formula & case & functional & remark & result \\
\hline
gaseous CoH(cod) & name: (1,5-cyclooctadiene)hydridocobalt & B2GP-PLYP-D3(BJ)//ωB97X-D3(BJ) & not checked against measurements; spin-contaminated & anion vertical detachment energy 0.40 eV \\
gaseous TiCl4(NCMe) & name: (acetonitrile)tetrachlorotitanium & ωB97M-V//ωB97X-D3(BJ) & not checked against measurements; unsure, as CCSD(T) disagrees & anion vertical detachment energy (the anion is in loosely held pieces) 3.96 eV \\
gaseous Fe(CO)3(NCMe) & name: (acetonitrile)tricarbonyliron & r2SCAN-D4//ωB97X-D3(BJ) & not checked against measurements; the double hybrid and the other functionals disagree & anion vertical detachment energy (the anion is rearranged) 2.54 eV \\
gaseous BCl2(NiPr2) & name: dichloro(diisopropylamino)borane & r2SCAN-D4//ωB97X-D3(BJ) & not checked against measurements; the ion is at best metastable & anion vertical detachment energy 1.59 eV \\
gaseous Si(OMe)3(Me-amd) & name: (N,N'-dimethylacetamidinato)trimethoxysilane & PBE0-D3(BJ)//ωB97X-D3(BJ) & not checked against measurements; the ion is at best metastable & anion vertical detachment energy 1.04 eV \\
gaseous CoCp(CO)(NMe3) & name: carbonyl(cyclopentadienyl)(trimethylamine)cobalt & r2SCAN-D4//ωB97X-D3(BJ) & not checked against measurements & anion vertical detachment energy (the anion is in loosely held pieces) 1.61 eV \\
gaseous Fe(CO)4(N2) & name: tetracarbonyl(dinitrogen)iron & r2SCAN-D4//ωB97X-D3(BJ) & not checked against measurements & anion vertical detachment energy (the anion is in loosely held pieces) 3.12 eV \\
gaseous MoOCl(NEtMe) & name: chloro(ethylmethylamido)oxomolybdenum & CCSD(T)//ωB97X-D3(BJ) & not checked against measurements & anion vertical detachment energy 1.42 eV \\
gaseous IrCp(CO) & name: carbonyl(cyclopentadienyl)iridium & CCSD(T)//ωB97X-D3(BJ) & not checked against measurements & anion vertical detachment energy 1.90 eV \\
gaseous AlMe2(iPr-amd) & name: (N,N'-diisopropylacetamidinato)dimethylaluminium & r2SCAN-D4//ωB97X-D3(BJ) & not checked against measurements; the ion is at best metastable & anion vertical detachment energy 0.55 eV \\